DFT results

WSi2 (I4/mmm), Re on W's site | r2SCAN | Bader charge on Re -0.63 e | μ(Re) 0 Bohr magnetons | relaxation volume -1.6 Å³ | closest Re-Si contact 2.62 Å | closest Re-W contact 3.19 Å
one Re atom on free-standing monolayer 1T-PtS2 with two S vacancies, one in each face and as close as they can be, where it lands | r²SCAN+rVV10 | Bader charge of Re 0.72 e | Hirshfeld moment on Re 2.87 Bohr magnetons | spin moment of the whole cell (N↑ − N↓) 3 Bohr magnetons | shortest Re–Pt distance d_min 2.48 Å
NbC (Fm-3m), diffusion of interstitial Re | r2SCAN | Bader atomic charge of rhenium in the transition-state configuration 0.50 e | m_Re at the TS 0 Bohr magnetons | transition-state relaxation volume 24.8 Å³ | shortest Re-C interatomic distance at the saddle point 1.94 Å | shortest Re-Nb interatomic distance at the saddle point 2.18 Å
one Re atom on freestanding single-layer graphene hosting a DV(555-777) defect, where the adatom comes to rest | r²SCAN+rVV10 | Bader charge of Re 1.19 e | Hirshfeld moment on Re 1.13 Bohr magnetons | spin moment of the whole cell (N↑ − N↓) 1 Bohr magnetons | shortest Re–C distance d_min 1.94 Å
Re_Ta substitutional defect in amorphous Ta4N, mean value over the sites sampled | r2SCAN (remark: a learned potential made the glass) | Bader charge of Re -0.94 e | Bader volume of Re 20.6 Å³ | Re magmom 0 Bohr magnetons | shortest Re–X distance (X = any atom) 2.15 Å
one rhenium atom on an unsupported 1H-phase NbS2 monolayer with one sulfur vacancy on the upper side, adsorption from the upper side, relaxed | rev-vdW-DF2 | Bader charge of Re 0.06 e | Hirshfeld moment on Re 0.00 Bohr magnetons | spin moment of the whole cell (N↑ − N↓) 0.0 Bohr magnetons | shortest Re–S distance d_min 2.35 Å | shortest Re–Nb distance d_min 2.45 Å
excess Re atom in non-crystalline Ni55W45, initially placed in the largest voids and relaxed, averaged over sites | r2SCAN (remark: a learned potential made the glass) | electrons lost by Re at its resting site (Bader analysis) -0.31 e | Re Bader volume at the local minimum 16.5 Å³ | on-site magnetic moment of rhenium in its relaxed configuration 0 Bohr magnetons | distance from Re to its nearest neighbor at rest 2.50 Å
MoP (P-6m2), Re migration by the interstitial mechanism | r2SCAN | Bader charge of Re in the lowest-energy configuration -0.34 e | magnetic moment of Re in the lowest-energy state 0 Bohr magnetons | defect-induced volume change upon relaxation, lowest-energy state 24.9 Å³ | minimum Re-P distance in the ground state 2.18 Å | minimum Re-Mo distance in the ground state 2.47 Å